DFT results

Sc2O2S (Fddd) was studied in r2SCAN meta-GGA, where its effective mass of holes in the b direction equals 1.2 m0, its a-axis hole effective mass equals 1.3 m0 and its effective hole mass along the crystallographic c axis equals 2.5 m0. Within r2SCAN meta-GGA, KCuFeS2 (I-4m2, no. 119) is found to have a hole eff. mass (ab plane) of 4.1 m0 and an effective hole mass along the crystallographic c axis of 9.1 m0. PbPa2O6 (P-3m1, no. 164) was studied in r2SCAN meta-GGA, where its hole eff. mass (ab plane) equals 1.6 m0 and its effective hole mass along the crystallographic c axis equals 3.5 m0. C14H12Br2N2Pb (C2/c, no. 15) was studied in r2SCAN+rVV10, where its hole effective mass perpendicular to the ab plane equals 2.5 m0, its effective mass of holes in the b direction equals 2.6 m0 and its a-axis hole effective mass equals 4.6 m0.